Simulation summary

1. Al34(NH)4(NH2)N31 (space group Cm): G0W0 from r2SCAN calculated excess of the least direct gap over the band gap by G0W0, before the exciton 0.06 eV
2. Pb2HfO6 (space group Pbcn): G0W0 from r2SCAN calculated excess of the least direct gap over the band gap by G0W0, before the exciton 0.00 eV
3. Y7As3Se6 (space group C2/m): G0W0 from r2SCAN calculated excess of the least direct gap over the band gap by G0W0, before the exciton 0.03 eV
4. tetragonal scheelite BiVO4 (space group I41/a): G0W0 from r2SCAN calculated excess of the least direct gap over the band gap by G0W0, before the exciton 0.06 eV
5. LaW2AsO9 (space group C2/c): G0W0 from r2SCAN calculated excess of the least direct gap over the band gap by G0W0, before the exciton 0.03 eV
6. CaAl2ThO6 (space group Pmn2_1): G0W0 from r2SCAN calculated excess of the least direct gap over the band gap by G0W0, before the exciton 0.05 eV
7. rhombohedral perovskite LaAlO3: G0W0 from r2SCAN calculated excess of the least direct gap over the band gap by G0W0, before the exciton 0.11 eV
8. TiV2MoO10 (space group P21): G0W0 from r2SCAN calculated excess of the least direct gap over the band gap by G0W0, before the exciton 0.18 eV
9. Li2CaOS (space group P63/mmc): G0W0 from r2SCAN calculated excess of the least direct gap over the band gap by G0W0, before the exciton 0.00 eV
10. BaPbTi2O6 (space group I4mm): G0W0 from r2SCAN calculated excess of the least direct gap over the band gap by G0W0, before the exciton 0.08 eV
11. LaTiSbO6 (space group P312): G0W0 from r2SCAN calculated excess of the least direct gap over the band gap by G0W0, before the exciton 0.16 eV
12. Sc2S3 (space group Fddd): G0W0 from r2SCAN calculated excess of the least direct gap over the band gap by G0W0, before the exciton 0.03 eV
13. Sc2IF5 (space group P4/mmm): G0W0 from r2SCAN calculated excess of the least direct gap over the band gap by G0W0, before the exciton 0.07 eV
14. Zn2Mo3O8 (space group P63mc): G0W0 from r2SCAN calculated excess of the least direct gap over the band gap by G0W0, before the exciton 0.00 eV